Computed values

Compound, Symmetry, Case, Functional, Remark, Result
In-Ga-O in the amorphous phase (In:Ga at. ratio 1:1), -, "O atom (bonded to 3 In and 1 Ga; 3.35 Å from the defect) at interstitial H (charge +1; as a hydroxyl; nearest metals Ga at 2.4 Å, In at 2.7 Å, Ga at 3.0 Å, Ga at 3.0 Å and In at 3.1 Å)", LAK on r²SCAN geometries, such values missed their lab check; a learned potential made the glass, C_Q(¹⁷O) -2.60 MHz
H-terminated GaN(0001), -, "reaction GaCl3(g) + H* → GaCl2* + HCl(g) (exchange with a surface group; the molecule's Cl atom bonds to the surface group's H atom, and the rest of the molecule stays on the surface) at a surface Ga atom, θ_H = 0.75 ML, cell area 1.05 nm²", r²SCAN+rVV10, -, TS distance between the Cl and H atoms that become bonded 1.66 angstrom; transition-state interatomic distance of the Ga–H bond broken in the reaction 1.99 angstrom; transition-state interatomic distance of the Ga–Cl bond broken in the reaction 2.48 angstrom; lower bound on the magnitude of the imaginary frequency at the transition state 935 1/cm
anatase-type TiO₂ doped with 1 Ti-site Y and 1 O-site F per 16 formula units, -, "lowest-energy config. found, stress = 0, SG Pm, ideal anatase axes a ≤ b", r²SCAN+rVV10, "not checked against measurements; the cell is polar, so this may be a frozen ferroelectric's response; includes local shifts around the defects", ionic contribution to the polarization based on formal charges 2.2 μC/cm2
the reaction MoCl5(g) + 5/2 SiH4(g) → Mo(s) + 5/2 SiCl2(g) + 5 H2(g), -, -, rev-vdW-DF2, "this method missed its lab check, putting depositions too far uphill", ZPE-uncorrected reaction energy (electronic energies only) 0.17 eV; Gibbs free energy of reaction at 200 °C and 1 bar partial pressure of each gas -2.53 eV; Gibbs free energy of reaction at 300 °C and 1 bar partial pressure of each gas -3.04 eV; Gibbs free energy of reaction at 400 °C and 1 bar partial pressure of each gas -3.55 eV
hafnium(IV) oxide (HfO₂), "Pca2₁, orthorhombic", "Hᵢ defect, charge 0, spin 1/2, about C1 symmetry, nucleus: O with 4 Hf at 2.11 to 2.25 Å, 2.58 Å from the atom with the most spin", HSE06, this charge is never the stable one; the electron may be partly the host's own, integrated p spin density inside the atomic PAW sphere 0.012 electrons
amorphous In-Ga-Zn-O (In:Ga:Zn = 10:1:1), -, "O atom (bonded to 3 In and 1 Ga; 3.68 Å from the defect) at an O vacancy (charge +2; the missing O was bonded to 2 In and 1 Ga; nearest metals In at 2.0 Å, In at 2.2 Å, Ga at 2.3 Å, In at 3.6 Å and Zn at 3.8 Å)", r2SCAN, "not checked against measurements; a learned potential made the glass; includes a lasting rearrangement of the glass; without the cell's charged background, about 0.2 eV higher per unit of positive charge; with the core hole its sign may differ", initial-state oxygen 1s core-electron binding energy minus its mean value in the film without defects 0.22 eV; initial-state ΔBE(O 1s) vs. the same atom without the defect 0.07 eV
gas-phase dissociation Hf(vinyl)(OMe)3⁺ → Hf(OMe)3 + C2H3⁺, -, -, ωB97M-V//ωB97X-D3(BJ), not checked against measurements, energy change on dissociation at 0 K 4.02 eV
molybdenum monophosphide (MoP), "P6̄m2, hexagonal", "suspended (0001)-oriented film, 0.8 nm in thickness,, 5 atomic planes thick, molybdenum outermost on each side", RPBE on rescaled r²SCAN geometries, functionals differ widely on its moments, "largest atomic moment, m_max 0.00 μB"